First-principles data

| Formula | Case | Method | Remark | Quadrupole coupling C_Q of ¹⁷O [MHz] |
|---|---|---|---|---|
| amorphous In-Ga-Zn oxide (In:Ga:Zn = 10:1:1) | O atom (bonded to 3 In and 1 Zn; 3.94 Å from the defect) at interstitial H (charge -1; as H on metal; nearest metals In at 1.8 Å, In at 2.6 Å, In at 2.9 Å, In at 3.0 Å and In at 3.1 Å) | HSE06 on r²SCAN geometries | such values missed their lab check; a learned potential made the glass; the structure isn't a minimum in HSE06; usually not the lowest form at this charge | -1.00 |